Computed values

With PBEsol, we obtain for FeS in P63/mmc an electronic density of states near the Fermi level (within about 0.2 eV) of 1.065 states/eV per atom and an avg. Fermi velocity v$_{F}$ of 2.510 10⁵ m/s.